Simulation summary

free-standing (011) slab of polar orthorhombic (Pca21) HfO₂ with 3 cation layers, polar axis along c, clean surfaces, labeled by the as-cut polarization by r2SCAN on r2SCAN+rVV10 geometries (remark: not checked against measurements) → energy of the crystal that it was cut from relative to the bulk monoclinic (P21/c) phase 61.7 meV per cation
low-cristobalite SiO₂ (101) facet terminated by single silanols at 4.9/nm², O atom (in C4H13N2OSn; bonded to H and Sn; accepting an H bond from O, donating an H bond to O) of the adsorbed product of the step O-Sn(NMe2)3* + H2O → O-Sn(NMe2)2(OH)* + HNMe2 (earlier: Sn(NMe2)4 binds at O-H and loses NMe2 as HNMe2), areal coverage of 0.61 per square nanometer by PBEsol ΔSCF on r2SCAN+rVV10 geometries (remark: not checked against measurements; the product may have lower forms) → core-level O 1s binding-energy shift (relative to O bonded to 2 H in gaseous H2O) -2.18 eV
unsupported (111) nanosheet comprising 5 cationic layers of m-Hf₀.₅Zr₀.₅O₂ (P21/c), layered Hf/Zr ordering, 1 adsorbed HCl per face, 49 Å² surface cell by one-shot HSE06 on r2SCAN+rVV10 orbitals and geometries (remark: not checked against measurements; sensitive to the arrangement of H; the k-mesh can miss a band edge) → electron affinity (from the bulk band edge, face with the higher vacuum level) 3.40 eV, electron affinity (from the bulk band edge, face with the lower vacuum level) 3.37 eV
Rh(cyclo[CH2CH2CHCHCH2CHCHCH])(EtCp) adsorbed on Rh(111) by rev-vdW-DF2 → net Bader charge on the adsorbate -0.13 e, work function change on adsorption (one adsorbate per 1.57 nm²) -1.34 eV, highest harmonic wavenumber of the adsorbate 3075 cm-1
asymmetric 27.8° grain boundary (2 -8 7)/(-10 4 1) (Σ13) in fluorite NiSi2 by r2SCAN meta-GGA → excess volume per area 0.35 Å, shortest Si-Si distance 2.25 Å, shortest Si-Ni distance 2.19 Å, shortest Ni-Ni distance 2.57 Å
interstitially incorporated Mo in amorphous Zr₂Al₂O₇, midgap Fermi level by r2SCAN+rVV10 on r2SCAN geometries (remark: not checked against measurements; a learned potential made the glass) → most stable charge state 3 e
Σ9 (552)/(-1-12)[1-10] asymmetric tilt grain boundary in bcc W by r2SCAN meta-GGA → radius of the largest interstitial hole, to the nearest nucleus 2.17 Å
SiBr₂CH₃* → SiBrCH₃* + Br* on Si-terminated HfSi(210) (b < c < a) by rev-vdW-DF2 (remark: this method missed its lab check) → activation barrier from the adsorbed reactant 0.07 eV